α-cristobalite SiO2(101) with 4.9 single silanols per nm², N atom (in C6H16NSi; bonded to 2 C and Si; accepting an H bond from O) of the adsorbed product of the step O-H* + SiMe3(NEt2) → O-SiMe2(NEt2)* + CH4, coverage 0.61 per nm² by r2SCAN+rVV10 (remark: the product may have lower forms) => d_min(N–C) 1.48 Å, longest N-C bond distance 1.49 Å, N-Si bond distance 1.77 Å, H···A distance as acceptor A in O–H···A 1.62 Å, height relative to the topmost heavy atom of the surface before adsorption 1.7 Å